clean C54-TiSi2(001) slab, Si atom (in Br2Si; bonded to 2 Br, and to 2 Si and 2 Ti of the surface) of reacted SiBr4 (split into Br2Si (on Si and Ti) and 2 × Br (on Ti)), at a coverage of 0.64/nm² by r²SCAN ΔSCF on r²SCAN+rVV10 geometries (remark: its lab check passed, but had no case like this; the thin slab distorts; the surface is metastable, as it has a lower form; other products may be lower) -> Si 2p3/2 core-level binding energy relative to EF (calibrated against one experimental peak) 100.14 eV, EB(Si 2p3/2) − EB(substrate Si 2p3/2) 1.17 eV, Si 2p3/2 core-level shift excluding final-state screening, relative to the same line of the substrate 1.30 eV, final-state term of ΔEB(Si 2p3/2) relative to the substrate peak -0.13 eV
Si2N2O (disilicon dinitride oxide) (Cmc21, orthorhombic), defect pair of a substitutional F impurity at the O site and a substitutional P impurity at the Si site (F_O–P_Si), charge +1, spin 1/2, about C1 symmetry, nucleus: Si with 1 O at 1.61 Å and 3 N at 1.71 to 1.76 Å, 3.07 Å from the atom with the most spin by PBEsol on HSE06 geometries (remark: the isotropic part lacks core polarization) -> ²⁹Si isotropic hf coupling (Axx + Ayy + Azz)/3 -12.2 MHz, ²⁹Si dipolar hyperfine coupling T (A∥ = a_iso + 2T) -1.27 MHz
reaction MoH2Cp2* + H* → MoH2(Cp)* + CpH* on Mo(321) by harmonic transition-state theory on RPBE//rev-vdW-DF2 (remark: an adsorbate's ring lies on the surface, and has nearly left its metal; only an estimate, as no saddle converged) -> log10(kf/s⁻¹) at 200 °C, per site at unit coverages -7.7, log10(kf/s⁻¹) at 300 °C, per site at unit coverages -4.2, log10(kf/s⁻¹) at 400 °C, per site at unit coverages -1.8
amorphous Ga2O3, Ga atom (bonded to 5 O; 3.16 Å from the defect) at interstitial H (charge -1; as H on metal; nearest metals Ga at 1.6 Å, Ga at 2.8 Å, Ga at 2.9 Å, Ga at 3.0 Å and Ga at 3.2 Å) by r2SCAN meta-GGA (remark: such values missed their lab check; a learned potential made the glass; usually not the lowest form at this charge) -> C_Q (e²qQ/h) of ⁷¹Ga -6.3 MHz, electric-field-gradient (EFG) asymmetry η 0.23
4H-carborundum, defect pair of antisite Si on the C sublattice and a C vacancy (Si_C–V_C), C(k) and C(k) sites, total magnetization 0 μ_B (q = +2) and 1 μ_B (q = +1) by HSE06 hybrid DFT (remark: such values missed their lab check) -> relaxation energy in charge state +2, from the equilibrium geometry of charge state +1 0.56 eV, Huang–Rhys factor on the q = +2 potential energy surface, starting from the q = +1 structure 14, effective vibrational quantum ħΩ at charge +2 along the generalized coordinate Q between charge states +2 and +1 34 meV, relaxation energy in charge state +1, from the equilibrium geometry of charge state +2 0.53 eV, Huang–Rhys factor on the q = +1 potential energy surface, starting from the q = +2 structure 14, effective vibrational quantum ħΩ at charge +1 along the generalized coordinate Q between charge states +2 and +1 35 meV
dissociation of adsorbed Rh(acac)(CO)2 into Rh(CO)2* and acac* on rhodium(211) bearing a CO precoverage of 7.3 nm⁻², 1.78 nm² cell, acac: acetylacetonate by r²SCAN+rVV10//rev-vdW-DF2 (remark: the same calculation in rev-vdW-DF2 missed its lab check on clean surfaces' barriers; the slab's lower magnetic state isn't used) -> ETS − EIS, with the adsorbed reactant as initial state 0.79 eV, ETS relative to the gas-phase reactant -2.31 eV
V_O+H near the a-Al2O3/ZnO(11-20) interface, 0.5 Å deep in ZnO, measured from interface 1 by r2SCAN meta-GGA (remark: one site in one model; shallow levels aren't counted; the passivant doesn't stay bonded at the defect; its depth differs with its charge) -> stable charge state at the VBM of ZnO 3 e, favored charge state under n-type-limit conditions, EF = EC of ZnO 1 e
gas-phase ligand exchange between TaI5 and SiCl4 to form TaClI4 and SiCl3I by ωB97X-D3(BJ) -> ΔS_rxn at 298 K and 1 bar 22.5 J/(mol K), ZPE contribution to the enthalpy of reaction -0.4 kJ/mol